DFT results

Within PBEsol, BaCaO6Sn2 (space group P4/mmm, tetragonal) (remark: doubtful) is found to have a calculated energy gap of 1.16 eV.
Within PBE, Pb5SeTe4 (space group C2/m, monoclinic) is found to have a calculated energy gap of 0.74 eV.
ZrI4 (zirconium tetraiodide) (space group P-43m, cubic) (ε_biax = +2% in the (001) plane) was studied in GW (G0W0 from PBE), where its calculated energy gap equals 4.21 eV.
Within WC, Lu2O2Se (lutetium oxyselenide) (space group P-3m1, trigonal) is found to have a calculated energy gap of 1.96 eV.